DFT results

compound & symmetry & system & method & result \\
\hline
V2H & C2/m & +3% biaxial strain in the (001) plane & PET-OMAD-S (machine-learned potential) & volume per atom 10 Å³/atom \\
TaSiC2 & P63mc & - & SevenNet-0 (machine-learned potential) & bulk modulus B 198 GPa \\